Simulation summary

compound & symmetry & theory & ΔH$_f$ [eV per atom] & expt. \\
\hline
orthorhombic perovskite ErAlO$_3$ & - & HSE06 & -3.5 & - \\
Magnéli phase V5O9 & P-1 & r2SCAN+U+rVV10 & -2.5 & formation enthalpy = -3380.4 kJ/mol (298 K) \\
YCo3 & Cmcm & r²SCAN & -0.1 & - \\
orthorhombic Y$_2$GaAs & Cmcm & r²SCAN & -1.3 & - \\
TiCuGe & Pnma & r²SCAN & -0.5 & - \\
ScMgMo & P4/nmm & r²SCAN & 0.0 & - \\
trigonal Ti$_5$Mn$_7$ & P$\bar{3}$m1 & r²SCAN & -0.1 & - \\
RbKSiO3 & Ama2 & r²SCAN & -2.5 & - \\
monoclinic In$_2$AlAsS$_3$ & Cm & r2SCAN+rVV10 & -0.7 & - \\
monoclinic Fe$_5$CoAl$_6$ & P2/m & r²SCAN & -0.2 & - \\
rhombohedral TiNb$_3$O$_6$ & R$\bar{3}$ & r²SCAN & -2.8 & - \\
orthorhombic LiPbCl$_3$ & Pnma & r²SCAN & -1.7 & - \\
TiV5 & C2/m & r²SCAN & 0.0 & - \\
tetragonal Cr$_2$Mn$_3$Ga & P4/mmm & OFR2 & 0.0 & - \\
rhombohedral TiVC$_2$ & R$\bar{3}$m & r²SCAN & -0.8 & - \\
triclinic CuNiSe$_2$ & P$\bar{1}$ & r²SCAN & -0.3 & - \\